tetragonal CoRuSn$_8$ [I-4c2] | rev-vdW-DF2 | heat of formation -0.1 eV atom⁻¹
hexagonal CdSnTe$_2$ [P-6m2] | rVV10 | heat of formation -0.1 eV atom⁻¹
orthorhombic Al$_2$HfO$_6$Pb [Imm2] | RPBE (remark: doubtful: it includes the strain energy of another functional's geometry) | heat of formation -2.5 eV atom⁻¹
Zr3Ta2Si3 [P63/mcm] | r2SCAN | heat of formation -0.8 eV atom⁻¹
trigonal Hg$_6$SSe$_2$Te$_3$ [P3m1] | r2SCAN | heat of formation -0.2 eV atom⁻¹
tetragonal NiSb$_2$Tl [P-4m2] | PBEsol | heat of formation 0.1 eV atom⁻¹
tetragonal CsNaO$_{12}$Os$_4$ [I-4m2] | PBEsol | heat of formation -1.2 eV atom⁻¹
PbMgSSe [P4/mmm] | PET-OMat-S (machine-learned potential) | heat of formation -0.8 eV atom⁻¹
rock-salt GeSe [Fm-3m] | rev-vdW-DF2 | heat of formation -0.2 eV atom⁻¹; vs experiment: GeSe (Pnma): formation enthalpy = -50.3 kJ/mol (298.15 K, fluorine combustion calorimetry)
Hf2WRuN4 [Pmmm] | LDA (remark: doubtful: it includes the strain energy of another functional's geometry) | heat of formation -1.0 eV atom⁻¹
MgCuO2 [P-6m2] | PBE | heat of formation -1.6 eV atom⁻¹
hexagonal CdGeIn$_2$O$_6$ [P-6m2] | PBEsol | heat of formation -1.4 eV atom⁻¹
cubic CGa$_6$Hf$_2$ [Fm-3m] | PET-OMat-S (machine-learned potential) | heat of formation 0.2 eV atom⁻¹
In2GaN2Sb [P3m1] | PBEsol | heat of formation -0.1 eV atom⁻¹
monoclinic CGeO$_4$ [Cc] | PBE (remark: doubtful: it includes the strain energy of another functional's geometry) | heat of formation -1.2 eV atom⁻¹
Sr2ZrTiO6 [P4mm] | PBE | heat of formation -3.3 eV atom⁻¹
SnGe7Te8 [Cm] | r2SCAN+rVV10 | heat of formation 0.0 eV atom⁻¹
orthorhombic N$_2$STi$_2$ [Cmc2$_1$] | PBEsol | heat of formation -1.3 eV atom⁻¹
rhombohedral CsF$_4$Y [R-3m] | PBEsol | heat of formation -3.7 eV atom⁻¹
cubic AgMn [Pm-3m] | PBEsol (remark: not the ground state) | heat of formation 0.4 eV atom⁻¹
alpha-NaFeO2-type potassium bismuth sulfide | r2SCAN | heat of formation -1.0 eV atom⁻¹
orthorhombic AgCuPdSn [Pmm2] | PBE (remark: doubtful: it includes the strain energy of another functional's geometry) | heat of formation -0.1 eV atom⁻¹
rhombohedral GaInTe$_2$ [R3m] | PBE+D3(BJ) | heat of formation -0.3 eV atom⁻¹
orthorhombic Al$_3$Ru$_3$Ta$_2$ [Pmmm] | PET-OMat-S (machine-learned potential) | heat of formation -0.4 eV atom⁻¹
monoclinic Al$_3$InO$_6$ [Cm] | PBE | heat of formation -2.3 eV atom⁻¹
monoclinic Si$_2$Ta$_2$Ti$_3$W [Pm] | LDA (remark: doubtful: it includes the strain energy of another functional's geometry) | heat of formation -0.2 eV atom⁻¹
GeBiSbSe4 [I-4m2] | SCAN (remark: doubtful: it includes the strain energy of another functional's geometry) | heat of formation -0.1 eV atom⁻¹
WRe3S3Se5 [Pm] | LDA (remark: doubtful: it includes the strain energy of another functional's geometry) | heat of formation -0.4 eV atom⁻¹
trigonal Ga$_2$PSb [P3m1] | r2SCAN (remark: doubtful: it includes the strain energy of another functional's geometry) | heat of formation -0.3 eV atom⁻¹
K2NiF4-type distrontium ruthenate | revPBE (remark: doubtful: it includes the strain energy of another functional's geometry) | heat of formation -1.9 eV atom⁻¹
hexagonal Ge$_3$Ir$_6$Si$_3$Zr [P-6m2] | PBEsol | heat of formation -0.4 eV atom⁻¹
rhombohedral CdSb$_2$Si [R3m] | rev-vdW-DF2 | heat of formation 0.2 eV atom⁻¹